Simulation summary

| Crystal | Space group | Functional | Remark | Mixing energy relative to Cs2MnF6 and Cs2MnH6 in the Fm-3m structure [meV atom⁻¹] |
|---|---|---|---|---|
| Cs2MnH3F3 | #42 | GGA-PBEsol | doubtful: the cell and its end members may not have kept one structure | -27.12 |